Q: What does r2SCAN, with independent particles give for Au4HfLu (P4/mmm)?
A: The film's extinction coefficient k at 248 nm is 2.20 and the film's refractive index n at 248 nm is 2.42.

Task: estimate the r2SCAN+U result for CuK3O3 (P-1).
Answer: theoretical band gap 1.41 eV

Q: What does DFT (r2SCAN) give for the (101) surface of MgSiAs2 (magnesium silicon arsenide) (P-42c)?
A: The surface energy is 0.81 J/m².

Q: What does a fit to the RPA's screening (on r2SCAN's bands) give for GeSi2 (I-4m2)?
A: The inverse range of the screening is 1.22 Å⁻¹.

Q: What does r2SCAN+U give for CrGaF6 (R-3)?
A: The shear modulus is 48 GPa and the Young's modulus is 105 GPa.

Q: What does HSE06, intrinsic part, bands filled at 300 K give for CuSbTe (C2/m)?
A: The spin Hall conductivity in HSE06 is 4 ħ/e S/cm and the spin Hall conductivity in HSE06 with the spin along its own flow is 4 ħ/e S/cm.

Q: What does hybrid DFT (HSE06) give for K7GeO8P (P21)?
A: The theoretical least direct gap is 4.66 eV, the density is 2.71 g/cm³ and the energy above competing phases is 27 meV/atom.

Task: estimate the DFT (r2SCAN) result for the (10-17) surface of ilmenite magnesium metastannate.
Answer: surface energy 1.22 J/m²